## bare Mo(110) versus dried amorphous SiO2, with strained, exposed Si and 1.4 free OH per nm², initial uptake of MoCl5 after the inhibitor (dimethylamino)trimethylsilane (100 Pa; a full layer wherever it stays), gas-phase precursor at a pressure of 10 Pa
transition-state theory on rev-vdW-DF2//r²SCAN+rVV10 (no better than guessing on published processes) results
remark: this method missed its lab check on sticking probabilities; first steps on ideal surfaces, not a film's selectivity; one patch of a glass that a learned potential made; the slab has a lower form; this approach missed its lab check on selectivity; uptake on Mo(110) may be too high
log10 of the uptake rate on Mo(110) over that on dried SiO2 (250 °C): 8.7